First-principles data

1. Si vacancy near the interface of SiO2 on 4H-SiC(11-20), 6.8 Å into the 4H-SiC from interface 2, at a site bonded to 4 C: hybrid DFT (HSE06) (remark: one site in one model; this method missed its lab check) C-13 isotropic hyperfine constant (A_iso) on the maximum-spin atom, charge state -3 125.5 MHz